DFT results

1. TaZr2HfO8 in P-4m2: PBEsol cell volume per atom 11 Å3/atom
2. TaBiCs4Cl12 in R-3m, +0.5% (0001) biaxial strain: PET-MAD-S 1.6+D3(BJ) (machine-learned potential) cell volume per atom 32 Å3/atom
3. Cu3AgPt2 in Pm: PBEsol mass density 14.02 g cm⁻³, mean nearest-neighbour (NN) spacing 2.589 Å, cell parameter a 4.658 Å, lattice constant b 2.704 Å, cell length c 6.475 Å, conventional unit-cell parameter β 90.71 °
4. Cu3CdNiSe4 in P-43m: PBE (remark: doubtful) mass density 5.773 g cm⁻³, mean nearest-neighbour (NN) spacing 2.424 Å, cell parameter a 5.798 Å, ⟨d⟩ from the Cu site to its 4 NNs 2.463 Å
5. NiCo3Si8 in R-3m, -3% axial strain in the [1-100] direction: PET-OMAD-S (machine-learned potential) cell volume per atom 12 Å3/atom
6. Hf3Ru3As2P in P-6, +1.5% biaxial strain in the (11-20) plane: PET-MAD-S 1.6 (machine-learned potential) cell volume per atom 16 Å3/atom
7. rock-salt LuBi in Fm-3m, +1.6% uniaxial strain along [111], other dimensions held: PBEsol (remark: without LO-TO splitting) highest optical phonon frequency at Γ 118 1/cm
8. Al2LuYO6 in P-3m1, -3.6% (0001) biaxial strain: PBEsol lowest optical phonon frequency at Γ (imaginary shown as negative) 92.93 1/cm
9. WTe2, sheet: HSE06 calculated Eg^dir 1.728 eV
10. GaYN2 in R-3m: PBE conduction-band effective mass 0.42 m_e
11. MnCoCSe in Pmn2_1: r2SCAN density of electronic states g(E) within roughly 0.2 eV on either side of the Fermi level 0.376 states/eV per atom, spin polarisation in the vicinity of the Fermi level 55.06 %, maximum local spin moment 2.353 μB
12. PbSi3Ge4 in P3m1, -3% (0001) biaxial strain: PBEsol density of electronic states g(E) within roughly 0.4 eV on either side of the Fermi level 0.206 states/eV per atom, average in-plane normal stress (+ tensile, − compressive) -4.322 GPa
13. Cu2Ba4O3Se3 in Cm: PBE formation enthalpy -1.6 eV/atom
14. Mo3W in Cmmm, -3% axial strain in the [010] direction: r2SCAN (remark: doubtful) Fermi velocity averaged over the Fermi surface 7.572 10⁵ m/s, E_strain 14.01 meV per atom
15. cinnabar HgTe in P3121, at 1 GPa: PW91 calculated VBM–CBM gap 0.3 eV; vs expt.: HgTe (F-43m) at ambient pressure: band gap = 0.0 eV (300 K)
16. Pb2FeNbO6 in Amm2: PET-OMat-S (machine-learned potential) shear modulus (VRH average) 35.42 GPa, Hill Young's modulus EH 94.68 GPa
17. Hf3ZrS5Se3 in Pm: PBE+D3(BJ) (remark: doubtful) conduction-band effective mass 0.46 m_e
18. Ni5Fe2Mn3 in P4/mmm: PBE density of electronic states g(E) within roughly 0.2 eV on either side of the Fermi level 0.927 states/eV per atom, spin polarisation in the vicinity of the Fermi level -64.10 %, maximum local spin moment 3.481 μB
19. In3Ga5N4As4 in P3m1, +1.5% uniaxial strain along [1-100], other dimensions held: PET-MAD-S 1.6 (machine-learned potential) E_strain 1.490 meV per atom, uniaxial stress σ (positive in tension) 1.708 GPa
20. BiSbTe2Se, ultrathin sheet: r2SCAN (remark: doubtful) VBM depth below vacuum 5.8 eV
21. NbGaPb2O6 in P4/mmm: HSE06@PBE calculated Eg^dir 2.712 eV
22. WNbCN in Pmm2, -4.5% (010) biaxial strain, out-of-plane dimension fixed: LDA density of electronic states g(E) within roughly 0.2 eV on either side of the Fermi level 0.114 states/eV per atom
23. VHfO4 in Cmmm, +1.6% axial strain in the [100] direction: PBE magnetic moment 0.2 Bohr magnetons per atom
24. GaBP2 in P-4m2: PBEsol cell volume per atom 15 Å3/atom